At the r2SCAN level, AgPt<sub>2</sub>Y<sub>5</sub> (No. 140) shows an average net Bader charge per Y atom of 1.46 e, an average net Bader charge per Pt atom of -2.52 e and an average net Bader charge per Ag atom of -2.15 e.